Computed values

triclinic Li12Fe4SbO3(HPO4)3(PO4)4(OH) in P1 (gap: own, wavelength: 589, thickness: 500) was studied in r2SCAN+U with independent particles and r2SCAN+U's gap, at 589 nm, where its n at 589 nm (for ħω < direct Eg) equals 1.77 and its double refraction at 589 nm (if that is longer than the direct-gap wavelength) equals 0.108.
monoclinic Mg7Zn16GeS24 in Pm (gap: own, wavelength: 589, thickness: 500) was studied in r2SCAN with independent particles and r2SCANh's gap, at 589 nm, where its n at 589 nm (for ħω < direct Eg) equals 2.33 and its double refraction at 589 nm (if that is longer than the direct-gap wavelength) equals 0.012.